DFT results

HSE06+D3(BJ) gives Al replacing Sb (AlSb) in Sb2Se2Te in R-3m (on 1 of 26 sublattice sites) an energy of substitution of -1.13 eV. LDA gives Ag replacing Cu (AgCu) in Cu2Pt7 in P-31m (on 1 of 6 sublattice sites) (remark: doubtful: it includes the strain energy of another functional's geometry) an energy of substitution of 0.48 eV. r²SCAN+D4 gives S replacing O (SO) (6-fold site) in K3NO3 in I4cm (on 1 of 12 sublattice sites) an energy of substitution of 0.51 eV. GGA-PBEsol gives As replacing W (AsW) (5-fold site) in triclinic W2La2O9 (on 1 of 4 sublattice sites) (remark: doubtful: two programs disagree under PBEsol) an energy of substitution of 5.22 eV.